Calculated properties

the transition state for diffusion of F into the Nb(110) surface, 1.6 F atoms/nm², between its most stable site on the surface and that up to 2.15 Å deep | rev-vdW-DF2 | z(F) − z(top atoms of clean surface) -1.60 Å | F–Nb nearest-neighbour distance 2.08 Å | atoms-in-molecules (AIM) charge of fluorine -0.85 e